Within r2SCAN+rVV10, AlGa<sub>7</sub>Sb<sub>8</sub> in F-43m, #216 is found to have a formation energy of -0.21 eV per atom.
Within r2SCAN+rVV10, Ag<sub>2</sub>Cl<sub>3</sub> in C2/c, #15 is found to have a formation energy of -0.63 eV per atom.
Within r2SCAN, MgNb2Co3Bi3 in Cc is found to have a formation energy of -0.05 eV per atom.
Within r2SCAN, HgRa<sub>2</sub>F<sub>6</sub> in Immm, #71 is found to have a formation energy of -3.20 eV per atom.
Within r2SCAN, ZnRh<sub>4</sub>Fe<sub>3</sub> in R-3m, #166 is found to have a formation energy of -0.34 eV per atom.
Within r2SCAN, Ca2Ir2Sn in Immm is found to have a formation energy of -0.60 eV per atom.
GaMg<sub>3</sub> in I4/mmm, #139 was studied in r2SCAN, where its formation energy equals -0.06 eV per atom.
Within r2SCAN, GaRu<sub>6</sub>Zr<sub>5</sub> in Immm, #71 is found to have a formation energy of -0.70 eV per atom.